First-principles data

| crystal | space group | theory | electron band mass [m_0] |
|---|---|---|---|
| cesium sodium holmium iodide (Cs2NaHoI6) | I4/m | r2SCAN+rVV10 | 1.60 |
| cesium barium cadmium sulfide (Cs2BaCd2S4) | C2/m | r2SCAN+rVV10 | 0.33 |
| strontium calcium manganese chloride (SrCa2MnCl8) | P2/m | r2SCAN+U+rVV10 | 3.80 |
| BiAlO3 | R-3c | r²SCAN | 0.45 |
| ice XI (H2O) | - | r2SCAN+rVV10 | 0.60 |
| vanadium oxide (V2O5) | C2/m | r2SCAN+rVV10 | 2.50 |
| Cs2SiBrCl5 | I4mm | r2SCAN+rVV10 | 0.61 |
| potassium actinium telluride (KAcTe2) | P6_3/mmc | r2SCAN+rVV10 | 0.52 |
| TaCaSbO6 | P-31c | r²SCAN | 0.90 |
| lithium strontium cerium selenide (LiSr2CeSe4) | P2/m | r2SCAN+rVV10 | 0.57 |
| WO2F2 | Cmcm | r2SCAN+rVV10 | 1.20 |
| potassium sodium technetium oxide (K3Na2TcO6) | C2/m | r²SCAN | 1.80 |